1. non-crystalline Ga-Zn oxide of metal composition Ga:Zn = 1:1, Ga atom (bonded to 4 O; to 5 O without the defect; 3.83 Å from the defect) at interstitial H (charge -1; as a hydroxyl; nearest metals Ga at 2.4 Å, Zn at 2.5 Å, Zn at 2.5 Å, Ga at 2.8 Å and Ga at 3.0 Å): DFT-r2SCAN (remark: such values missed their lab check; a learned potential made the glass; metals trap two of the electrons; the sign means little, as η is near 1) C_Q (e²qQ/h) of ⁷¹Ga 16.3 MHz, quadrupole asymmetry parameter η 0.91
2. baddeleyite (zirconium dioxide), complex of a C substitutional on O and a Hf substitutional on Zr, charge -1, spin 1/2, on the O site with 4 Zr at a mean 2.21 Å, about C1 symmetry, nucleus: O with 2 Zr at 2.05 to 2.06 Å and 1 Hf at 2.16 Å, 2.95 Å from the atom with the most spin: r2SCAN on HSE06 geometries (remark: this charge is never the stable one) ¹⁷O NQCC -0.53 MHz, atomic spin population (Voronoi partitioning) 0.023 electrons
3. bare RuAl(110) surface, surface Ru atom (bonded to 6 Al and 4 Ru, and to Pt of the adsorbate; level with the adsorbate-free surface's top heavy atom) beside intact adsorbed Pt(MeCp)Me3, coverage = 1.00/nm2: PBEsol ΔSCF on r2SCAN+rVV10 geometries (remark: its lab check passed, but had no case like this; partly dissociated, with a bond stretched by over 18%; its calibration, in a metal, may not carry over; at best metastable, as a reacted form is lower) Ru 3d5/2 BE (vs. E_F, one-point calibration to experiment) 278.78 eV
4. Si30C10O55H30 supercell representing OSG (SiCOH) with 1 terminal methyl per 3 Si, reaction Si-CH3 + CH3OH → Si-OCH3 + CH4 of one molecule with one Si-CH3 bond, one representative site, d(Si–C) = 1.84 Å, attacked Si bound to 3 O + 1 C, leaving C to 3 H + 1 Si, ∠Si–C–X = 109°, 111°, 112°: rev-vdW-DF2 on r2SCAN+rVV10 geometries (remark: not checked against measurements; the glass is a bond-switching model) ΔE(free molecule + empty glass → pre-reaction complex) -0.31 eV
5. a-InGaZnO (In:Ga:Zn = 1:3:2), Zn atom (bonded to 4 O; 3.16 Å from the defect) at interstitial H (charge +1; as a hydroxyl; nearest metals Ga at 2.3 Å, Zn at 2.4 Å, Zn at 2.5 Å, Zn at 2.7 Å and Ga at 2.9 Å): LAK on r2SCAN geometries (remark: such values missed their lab check; a learned potential made the glass; includes a lasting rearrangement of the glass) ⁶⁷Zn NMR quadrupolar coupling parameter C_Q 27.0 MHz
6. orthorhombic zirconium disilicide (Cmcm), C49 phase (c < a < b setting), uniaxial tension along [001], lateral stresses relaxed: DFT-r2SCAN (remark: past the first instability in r2SCAN) relative change in volume ΔV/V_0 under 10% tensile strain 4.8 %, relative change in volume ΔV/V_0 under 12.5% tensile strain 6.2 %, relative change in volume ΔV/V_0 under 15% tensile strain 7.5 %, relative change in volume ΔV/V_0 under 17.5% tensile strain 9.3 %, relative change in volume ΔV/V_0 under 20% tensile strain 10.7 %, relative change in volume ΔV/V_0 under 22.5% tensile strain 12.0 %
7. the reaction SiH3CH3* → SiH2CH3* + H* on Ru/Si-terminated CsCl-type RuSi(110) precovered with 2.1 tmm per nm², 0.97 nm² cell, tmm: trimethylenemethane: optB88-vdW//rev-vdW-DF2 (remark: the same calculation in rev-vdW-DF2 missed its lab check on clean surfaces' barriers) reverse barrier referenced to the products adsorbed separately 0.54 eV, transition-state energy relative to the gas-phase reactant -0.98 eV, coverage-induced shift of the transition-state energy from its clean-surface value, both relative to the gas phase 0.12 eV
8. hexagonal ruthenium metal (P63/mmc), tensile loading in the [2-1-13] direction, uniaxial stress state: RPBE (remark: past the first instability in r2SCAN) true stress at 7.5% tensile strain 25.4 GPa, true stress at 8.8% tensile strain 27.1 GPa, true stress at 10% tensile strain 28.3 GPa, true stress at 11.1% tensile strain 28.5 GPa, true stress at 12.5% tensile strain 28.1 GPa, true stress at 15% tensile strain 22.9 GPa
9. Ti adatom on a C54 TiSi2(011) slab terminated by Si atoms, top atoms shifted to the lowest form found in the cut's own cell, with a the shortest axis and c the longest: r2SCAN + transition-state theory with r2SCAN vibrations (remark: this method missed its lab check on pure metals' adatoms; its lowest form is Si vacancy plus Si adatom plus Ti adatom; a lower path may exist; a lower form of the defect may exist; uses lower magnetic states in which it wasn't relaxed; this form of the face wouldn't be stable in equilibrium) log₁₀(D_⊥ / cm² s⁻¹) of the defect at 300 °C, perpendicular to [-100] -14.7
10. tetragonal (P42/nmc) ZrO2 with Ga on 12.5% of the cation sites and compensating vacancies on 3.12% of the O sites, clamped to the polar phase's (111) plane at -2% biaxial strain, in its own lowest orientation, one quasi-random Zr28Ga4O62 cell: r2SCAN+rVV10 (remark: this method missed its lab check; the monoclinic phase is strongly distorted; the tetragonal cell is distorted, and is tetragonal only on average) total energy referenced to the monoclinic film -62.4 meV per formula unit
11. orthorhombic hafnia (Pca21), complex of a Ti substitutional on Hf and a Zr substitutional on Hf, charge +1, spin 1/2, about C1 symmetry, nucleus: Ti with 7 O at 1.88 to 2.27 Å, part of the defect, 2.15 Å from the atom with the most spin: r2SCAN on HSE06 geometries (remark: not checked against measurements; a lower, rearranged state exists; the electron may be partly the host's own) quadrupole coupling constant eQV_zz/h for titanium-47 31.0 MHz
12. interstitial H in amorphous In-Sn oxide (In:Sn = 9:1), 153-atom sample no. 4: DD-PBE0 + transition-state theory with r2SCAN prefactors (remark: a learned potential made the glass; the activation energy is too high, to judge by measurements on In-Ga-Zn oxides) log₁₀(D / cm² s⁻¹) in charge state +1 at 100 °C -15.7, log₁₀(D / cm² s⁻¹) in charge state +1 at 200 °C -13.0, log₁₀(D / cm² s⁻¹) in charge state +1 at 300 °C -11.2, log₁₀(D / cm² s⁻¹) in charge state +1 at 400 °C -10.0